Calculations on Mg on C's site next to O on C's site in C (space group Fd-3m) (charge +2, spin 1, about C3v symmetry, nucleus: C with 3 C at 1.48 to 1.49 Å and 1 Mg at 1.87 Å, with the most spin, mean of 3 alike) with HSE yield a principal ¹³C hyperfine coupling constant of smallest magnitude of 5.48 MHz, a principal ¹³C hyperfine coupling constant of intermediate magnitude of 6.02 MHz, a largest-magnitude principal value of the ¹³C hyperfine tensor of 80.3 MHz and a core-polarization contribution to the ¹³C isotropic hyperfine coupling constant of -29.3 MHz.
With HSE, we obtain for interstitial Rh in 4H-SiC (space group P63mc) (4H polytype, charge 0, spin 1/2, about C1 symmetry, nucleus: C with 4 Si at 1.86 to 1.89 Å, 2.74 Å from the atom with the most spin) a principal ¹³C hyperfine coupling constant of smallest magnitude of 13.9 MHz, a principal ¹³C hyperfine coupling constant of intermediate magnitude of 14.1 MHz, a largest-magnitude principal value of the ¹³C hyperfine tensor of 21.7 MHz and a core-polarization contribution to the ¹³C isotropic hyperfine coupling constant of -2.22 MHz.